DFT results

According to r2SCAN+D3(BJ), Zr2Ti2TeSSe6 (Pm) (1 + 1 superlattice) has a mean distance from Zr to its 6 nearest neighbours of 2.715 Å and a mean distance from Ti to its 6 nearest neighbours of 2.556 Å.